{"formula": "KLaFe2O6", "sg": "P4/mmm", "case": "zinc incorporated on the iron sublattice, 1 in 8", "xc": "MS0", "remark": "doubtful: it includes the strain energy of another functional's geometry", "substitutional energy [eV]": 1.00}
{"formula": "WMoS2Se2", "sg": "Pmm2", "case": "I substituting for S (next to 1 Mo and 2 W), 1 in 8", "xc": "LDA", "remark": "doubtful: it includes the strain energy of another functional's geometry", "substitutional energy [eV]": 2.03}
{"formula": "ScCuGe", "sg": "P31m", "case": "aluminum incorporated on the germanium sublattice (next to 3 Cu and 6 Sc), 1 in 9", "xc": "r²SCAN+SOC", "remark": "doubtful: it includes the strain energy of another functional's geometry", "substitutional energy [eV]": 1.36}
{"formula": "Pt5Se6Te4", "sg": "P3m1", "case": "sulfur incorporated on the selenium sublattice (site 4 of 6), 1 in 18", "xc": "rev-vdW-DF2", "remark": "doubtful: it includes the strain energy of another functional's geometry", "substitutional energy [eV]": -0.09}
{"formula": "calcium pyroniobate", "sg": "Fd-3m", "case": "yttrium incorporated on the calcium sublattice, 1 in 8", "xc": "GAM", "remark": "doubtful: it includes the strain energy of another functional's geometry", "substitutional energy [eV]": -0.84}
{"formula": "Ba5Al6", "sg": "P-6m2", "case": "Rb substituting for Ba (5-fold site), 1 in 15", "xc": "LDA", "remark": "doubtful: it includes the strain energy of another functional's geometry", "substitutional energy [eV]": 1.12}
{"formula": "L10 CoPt", "sg": "P4/mmm", "case": "silicon incorporated on the platinum sublattice, 1 in 16", "xc": "r²SCAN+rVV10", "substitutional energy [eV]": -0.24}
{"formula": "Cu3SbSe4", "sg": "I-42m", "case": "palladium incorporated on the antimony sublattice, 1 in 4", "xc": "PBEsol", "substitutional energy [eV]": 0.29}
{"formula": "La2Pd4AgSi3", "sg": "P-4m2", "case": "lithium incorporated on the palladium sublattice (site 2 of 3), 1 in 16", "xc": "r²SCAN+SOC", "remark": "doubtful: it includes the strain energy of another functional's geometry", "substitutional energy [eV]": 1.06}
{"formula": "CdZn3Se4", "sg": "Pmm2", "case": "indium incorporated on the zinc sublattice (site 2 of 2), 1 in 12", "xc": "r2SCAN", "substitutional energy [eV]": 1.47}
{"formula": "MgSn4Se5", "sg": "C2/m", "case": "Ge substituting for Sn (site 2 of 2), 1 in 12", "xc": "optB88-vdW", "remark": "doubtful: it includes the strain energy of another functional's geometry", "substitutional energy [eV]": 0.44}
{"formula": "CsBrF6", "sg": "R-3m", "case": "I substituting for Br, 1 in 4", "xc": "r2SCAN", "remark": "doubtful", "substitutional energy [eV]": -3.64}
{"formula": "Ca2MgPt4Al3", "sg": "P-4m2", "case": "Cd substituting for Mg, 1 in 4", "xc": "SevenNet-l3i5 (machine-learned potential)", "substitutional energy [eV]": 0.72}
{"formula": "Rb2CdGe", "sg": "Cmcm", "case": "antimony incorporated on the germanium sublattice, 1 in 8", "xc": "LDA", "remark": "doubtful: it includes the strain energy of another functional's geometry", "substitutional energy [eV]": -0.93}
{"formula": "TiPo", "sg": "P63/mmc", "case": "Sn substituting for Po, 1 in 18", "xc": "SOGGA", "remark": "doubtful: it includes the strain energy of another functional's geometry", "substitutional energy [eV]": 0.80}
{"formula": "Hf4Co7Ge6", "sg": "Im-3m", "case": "In substituting for Hf, 1 in 8", "xc": "MS0", "remark": "doubtful: it includes the strain energy of another functional's geometry", "substitutional energy [eV]": 2.67}